Calculated properties

## low-density amorphous structure of InGaZnO4 at 5.24 grams per cubic centimetre, O atom (bonded to 2 In, 1 Ga and 1 Zn; 3.26 Å from the defect) at an O vacancy (charge 0; the missing O was bonded to 1 In, 1 Ga and 1 Zn; nearest metals Ga at 1.5 Å, In at 1.9 Å, Zn at 3.0 Å, Zn at 3.4 Å and Zn at 3.7 Å)
LAK on r2SCAN geometries results
remark: such values missed their lab check; a learned potential made the glass
¹⁷O quadrupolar coupling constant C_Q: 2.61 MHz

## SiH3(NiPr2)/Si(111):H, with each top-layer Si bonded to a single H, 0.87 intact molecules per nm²
HSE06-D3//r2SCAN+rVV10 results
remark: not checked against measurements
electronic adsorption energy ΔE_ads, exothermic negative: -0.54 eV